First-principles data

- LaSnO (P4/nmm), face: (0 0 1): a learned potential, on slabs that it relaxed and DFT didn't mean surface energy γ of the equilibrium morphology (slabs relaxed by ML force field, not by DFT) 0.83 J/m^2, surface area share of the dominant form in the equilibrium morphology (slabs relaxed by ML potential, not DFT) 58 %, equilibrium crystal shape (ECS) flatness (slabs relaxed by ML potential, not DFT) 1, Wulff shape elongation (MLIP-relaxed slabs, no DFT relaxation) 1.08, Wulff shape sphericity (MLIP-relaxed slabs, no DFT relaxation) 0.93, relative area of the {001} form in the equilibrium morphology (slabs optimised with a machine-learning force field, not by DFT) 3.7 %